1. hydrogen-passivated Si0.5Ge0.5(100)-2×1 surface with a single H bonded to every dimer atom, etch step (*Si)SiF3 + HF(g) + H2O(g) → *SiH + H2O(g) + SiF4(g) (HF breaking the last Si-Si back bond, with H2O as the proton's relay; once the site has reacted with 2 HF), before its 2.33 Å bond breaks, the reacting Si has bonded neighbors F at 1.58, 1.59, 1.59 Å and Si at 2.33 Å, simulation cell area 1.22 nm²: r2SCAN+rVV10 (remark: may include the relief of strain in an etched pit; one random arrangement of the alloy) ZPVE term in ΔEr (sep. reactants → sep. products) 0.02 eV
2. amorphous Si3N4 functionalized with NH2 (4.3/nm²) and NH (4.3/nm²), etch step (*N)SiF3 + HF(g) + NH3(g) → *NH + NH3(g) + SiF4(g) (HF breaking the last Si-N back bond, with NH3 as the proton's relay; once the site has reacted with 2 HF; the site also has a dative bond to *NH2), reacting Si initially bonded to three F (1.61, 1.61, 1.63 Å) and two N (1.73, 2.15 Å), breaking the 1.73 Å bond, cell area 1.16 nm²: r2SCAN+rVV10 (remark: its edge-sharing tetrahedra may be unusually reactive; one patch of a glass that a learned potential made; one site of one small amorphous model; the surface is metastable, as it has a lower form) ZPVE term in ΔEr (sep. reactants → sep. products) 0.06 eV